Calculated properties

formula & symmetry & system & functional & remark & result \\
\hline
gallium fluoride (GaF$_{3}$) & - & (10$\bar{1}$0)-oriented film, ≈7 Å thick, F → Br substitution at the outermost F sites & HSE & - & ionization potential 8.85 eV \\
monoclinic B$_{5}$P$_{2}$AsSb$_{2}$ & C2 & - & SCAN & doubtful: it includes the strain energy of another functional's geometry & formation enthalpy -0.01 eV/atom \\
tetragonal LaPdSb$_{2}$ & P4/nmm & (100)-oriented surface, 8.9 Å slab & GGA-PBEsol & - & electronic DOS in a window of about ±0.2 eV centered on the Fermi energy 0.715 states/eV per atom \\
tetragonal Mg$_{5}$LaAg$_{4}$ & P4/mmm & neutral $\mathrm{Ag_{Mg}}$ (site 2 of 3), 40-atom supercell, referenced to the pure elements & MACE-MPA-0 (machine-learned potential) & - & formation energy 0.05 eV \\